Calculated properties

| formula | symmetry | system | method | remark | work function φ [eV] | observed |
|---|---|---|---|---|---|---|
| ordered CuS0.5Te0.5 | P4mm | two-dimensional crystal, 2 monolayers | PBE+D3(BJ) | doubtful | 4.8 | - |
| TaTe2 | P63/mmc | sheet, 3 layers | PBE+D3(BJ) | - | 5.0 | - |
| Zr2Ti2CrN5 | Immm | (010) surface, 8.7 Å film | GGA-PBEsol | - | 3.0 | - |
| Fe2CoAu(110) surface | Pmmm | 4.3 Å slab | LDA | - | 5.2 | - |
| tetragonal WSi2(001) surface | I4/mmm | 15.6 Å slab | GGA-PBEsol | - | 4.6 | WSi2 (I4/mmm): work function 4.7 eV (approximate mid-value of reported values) |
| L10 PdPt(101) surface | - | 13.5 Å slab | LDA | - | 5.8 | - |
| LaAu2 | - | (110)-oriented film, thickness ≈ 8 Å | GGA-PBEsol | - | 3.5 | - |
| W2Re(001) surface | Fmmm | 19.9 Å slab | GGA-PBE | - | 4.9 | - |
| Ga2Te5(100) surface | I4/m | 3.9 Å slab | r²SCAN+D3(BJ) | - | 5.8 | - |
| D019 Mg0.25Cd0.75(0001) surface | P63/mmc | 12.6 Å slab | r²SCAN | - | 4.1 | - |
| FeTeS(010) surface | P21/c | 8.9 Å slab | BLYP | doubtful | 4.2 | - |
| khatyrkite (Al2Cu) | - | (101) surface plane, 9.4 Å slab | GGA-PBE | - | 4.5 | - |
| SrCaSn(010) surface | Pnma | 7.7 Å slab | GGA-PBE | - | 3.3 | - |
| FePt2Ni(110) surface | Pmmm | 8.6 Å slab | GGA-PBEsol | - | 5.3 | - |
| W2MoGe2Si4(100) surface | Fmm2 | 4.6 Å slab | r²SCAN | - | 4.7 | - |
| K | - | (001)-oriented film, thickness ≈ 8 Å | PW91 | - | 2.1 | - |
| ScTaC2(11-20) surface | R-3m | 9.5 Å slab | GGA-PBEsol | - | 3.7 | - |
| LaNiZn(10-10) surface | P-62m | 12.3 Å slab | GGA-PBEsol | - | 2.8 | - |
| Li5TlIn(11-20) surface | R3m | 4.6 Å slab | r²SCAN | - | 2.9 | - |
| ordered Hf0.5Zr0.5 | - | (11-20)-oriented film, ≈10 Å thick, Hf → Fe substitution at the outermost Hf sites | GGA-PBE | - | 3.3 | - |
| Ti2AlC MAX phase(10-10) surface | - | 13.3 Å slab | GGA-PBEsol | - | 3.2 | - |
| LiC6 | P6/mmm | (10-10) surface, 11.2 Å film | PBE+D3 | - | 5.5 | - |
| BiSbSe2Te | - | Pb dopant on a Sb site (PbSb) in a sheet, substitution level 1/7 | revPBE+D3(BJ) | doubtful | 5.0 | - |
| fcc Tc(001) surface | - | 11.6 Å slab | PBE+rVV10L | - | 4.6 | Tc (P63/mmc): work function 4.88 eV (polycrystal) |